Task: estimate the r²SCAN with a full core hole result for an O atom (neighbours Zn at 1.91 Å (which has 5 O), Zn at 1.95 Å (5 O), In at 2.19 Å (6 O), In at 2.49 Å (5 O)) in amorphous InGaZnO4 of low density (5.53 g/cm³) (defect-free, quenched sample 7, 1 eV broadening, energy scale calibrated to ZnO's measured peak) (remark: not checked against measurements; a learned potential made the glass).
Answer: O K-edge XANES peak height (absolute cross section, peak 1 of 5) 0.85 Mb, σ_abs at O K-edge peak 2 of 5 0.83 Mb, O K-edge XAS peak height (absolute cross section, 3rd of 5 peaks) 0.77 Mb, peak absorption cross section σ_peak at the oxygen K edge (4th peak out of 5) 0.51 Mb and peak absorption cross section σ_peak at the oxygen K edge (5th peak out of 5) 0.37 Mb

Task: estimate the r²SCAN with half a core hole result for the mean spectrum of 8 random O atoms in In-Ga-Zn oxide (amorphous, 2:1:3 metal atomic ratio) (defect-free, melt-quenched sample 3, broadened by 1 eV, energy scale aligned to the experimental peak of ZnO) (remark: not checked against measurements; a learned potential made the glass).
Answer: O K-edge XANES peak height (absolute cross section, peak 1 of 2) 1.01 Mb and σ_abs at O K-edge peak 2 of 2 0.98 Mb

Q: What does r²SCAN with half a core hole give for an O atom (of a hydroxyl; neighbours Ga at 1.92 Å (which has 5 O), In at 2.18 Å (5 O); H at 0.980 Å; 0.98 Å from the defect) at interstitial H (charge +1; as a hydroxyl; nearest metals Ga at 2.5 Å, In at 2.6 Å, Zn at 2.7 Å, Ga at 2.9 Å and Ga at 3.3 Å) in In-Ga-Zn oxide (amorphous, 1:3:2 metal atomic ratio) (1 eV broadening applied, energy calibrant: measured ZnO peak) (remark: not checked against measurements; a learned potential made the glass)?
A: The O K-edge XANES peak height (absolute cross section, peak 1 of 2) is 0.93 Mb and the σ_abs at O K-edge peak 2 of 2 is 1.25 Mb.

Q: What does r²SCAN with half a core hole give for an O atom (neighbours In at 2.16 Å (which has 5 O), In at 2.21 Å (6 O), In at 2.27 Å (6 O), In at 2.29 Å (6 O)) in amorphous In-Zn oxide (In:Zn = 5:1) (defect-free, quenched sample 4, 1 eV broadening, energy scale calibrated to ZnO's measured peak) (remark: not checked against measurements; a learned potential made the glass)?
A: The O K-edge XANES peak height (absolute cross section, peak 1 of 2) is 1.20 Mb and the σ_abs at O K-edge peak 2 of 2 is 0.92 Mb.

Q: What does r²SCAN with a full core hole give for an O atom (neighbours Ga at 1.84 Å (which has 4 O), Ga at 1.87 Å (4 O), Zn at 1.93 Å (4 O)) in amorphous Ga-Zn mixed oxide with a molar Ga-to-Zn ratio of 2:1 (defect-free, melt-quenched sample 5, broadened by 1 eV, energy scale aligned to the experimental peak of ZnO) (remark: not checked against measurements; a learned potential made the glass)?
A: The O K-edge XANES peak height (absolute cross section, peak 1 of 2) is 1.13 Mb and the σ_abs at O K-edge peak 2 of 2 is 0.89 Mb.

Task: estimate the LAK with a full core hole on r²SCAN geometries result for an O atom (neighbours Ga at 1.84 Å (which has 4 O), Ga at 1.90 Å (5 O), Ga at 2.00 Å (5 O)) in amorphous In-Ga mixed oxide with a molar In-to-Ga ratio of 1:5 (defect-free, melt-quenched sample 2, broadened by 1 eV, energy scale aligned to the experimental peak of ZnO) (remark: not checked against measurements; a learned potential made the glass).
Answer: O K-edge XANES peak height (absolute cross section, peak 1 of 2) 1.33 Mb and σ_abs at O K-edge peak 2 of 2 0.80 Mb

Q: What does LAK with a full core hole on r²SCAN geometries give for an O atom (neighbours Zn at 1.97 Å (which has 4 O), In at 2.11 Å (4 O), In at 2.17 Å (6 O); 2.33 Å from the defect) at an O vacancy (charge +2; the missing O was bonded to 3 In and 1 Zn; nearest metals In at 2.1 Å, In at 2.2 Å, Zn at 2.3 Å, In at 2.7 Å and Zn at 3.2 Å) in amorphous In-Zn oxide (In:Zn = 2:1) (1 eV broadening, energy scale calibrated to ZnO's measured peak) (remark: not checked against measurements; a learned potential made the glass; includes a lasting rearrangement of the glass)?
A: The O K-edge XANES peak height (absolute cross section, peak 1 of 5) is 0.80 Mb, the σ_abs at O K-edge peak 2 of 5 is 0.77 Mb, the O K-edge XAS peak height (absolute cross section, 3rd of 5 peaks) is 0.75 Mb, the peak absorption cross section σ_peak at the oxygen K edge (4th peak out of 5) is 0.42 Mb and the peak absorption cross section σ_peak at the oxygen K edge (5th peak out of 5) is 0.36 Mb.

Task: estimate the r²SCAN with a full core hole result for an O atom (of a hydroxyl; neighbours Zn at 1.97 Å (which has 4 O), Zn at 2.07 Å (4 O), Zn at 2.08 Å (4 O); H at 0.973 Å; 0.97 Å from the defect) at interstitial H (charge +1; as a hydroxyl; nearest metals Zn at 2.5 Å, Zn at 2.5 Å, Zn at 2.5 Å, Zn at 2.8 Å and Zn at 2.8 Å) in amorphous Ga-Zn mixed oxide with a molar Ga-to-Zn ratio of 1:2 (1 eV broadening applied, energy calibrant: measured ZnO peak) (remark: not checked against measurements; a learned potential made the glass).
Answer: O K-edge XANES peak height (absolute cross section, peak 1 of 3) 1.78 Mb, σ_abs at O K-edge peak 2 of 3 0.51 Mb and O K-edge XAS peak height (absolute cross section, 3rd of 3 peaks) 0.45 Mb